DFT results

LDA on rescaled PBEsol geometries gives a kink in the [1-11]-oriented step on the (110) surface of molybdenum in Im-3m (unreconstructed, from the vicinal (17 14 -5) and (15 10 -3) surfaces with kinks 11.7 and 9.9 Å apart and terraces 9.1 and 8.7 Å wide, mean of its two sorts of kink) (remark: the same calculation in r2SCAN+rVV10 missed its lab check) an inverse linear density of thermal kinks estimated at 25 °C with no kink–kink interaction of 32000 nm and an inverse linear density of thermal kinks estimated at 200 °C with no kink–kink interaction of 330 nm.